Simulation summary

Fm-3m TbAs(100) on Fm-3m NaCl(100) / r2SCAN+rVV10 (remark: this method failed a lab check: work of separation) / work of separation: 0.282 J/m²
R-3m Ti8C5(0001) on Pmc21 AlGaN2(010) [wurtzite (10-10)] / r2SCAN+rVV10 (remark: this method failed a lab check: work of separation) / work of separation: 4.05 J/m²
rhombohedral NaBiO3(0001)/monoclinic Nb2O5(100) heterojunction / r2SCAN+rVV10 with HSE06 band edges / valence offset (film less substrate): 0.306 eV / conduction offset (film less substrate): -1.17 eV
tetragonal K2HgO2(001) on cubic GaAs(110) / r2SCAN+rVV10 / work of separation: 0.185 J/m² / shortest distance across: 3.35 Å / interface dipole: -0.803 eV
I4/m Zr5Te4(110) on Fm-3m SrS(100) / r2SCAN+rVV10 / shortest distance across: 2.85 Å / interface dipole: 1.04 eV
cubic TiN(100) on tetragonal CuAl2(101) / r2SCAN+rVV10 / work of separation: 1.27 J/m² / shortest distance across: 1.96 Å / contact potential: -1.85 eV
tetragonal SnO2(100) with a cubic TiW(100) [bcc (100)] overlayer / r2SCAN+rVV10 with HSE06 band edges (remark: this method failed a lab check: a barrier's change between two metals on one substrate) / electron barrier: -0.718 eV / hole barrier: 3.57 eV
Mo(110)/zircon-structured ScPO4(100) / r2SCAN+rVV10 with HSE06 band edges / electron barrier: 1.92 eV
pyroxene-type BiGaO3(100)/ferroelectric orthorhombic HfO2(100) heterojunction / r2SCAN+rVV10 with HSE06 band edges / valence offset (film less substrate): 0.967 eV / conduction offset (film less substrate): -2.13 eV
C3KY (Pmmn) / DFT (r2SCAN) / volume: 18.5 Å³/atom
GaAs–AlAs heterointerface, strained to AlAs (001) / HSE06 + spin-orbit coupling / electron barrier from the first layer into the second: 0.118 eV / hole barrier from the first layer into the second: 0.603 eV / computed first layer's gap: 1.27 eV / computed second layer's gap: 1.99 eV; vs expt.: the interface of AlAs with GaAs (zincblende): valence band offset 0.55 eV (GaAs's edge is the higher); the interface of GaAs with AlAs: conduction band offset 0.29 eV (AlAs's edge is the higher, 300 K)
tetragonal SrS2(001)/monoclinic Ga2O3(100) heterojunction / r2SCAN+rVV10 with HSE06 band edges / valence offset (film less substrate): 1.01 eV / conduction offset (film less substrate): -0.778 eV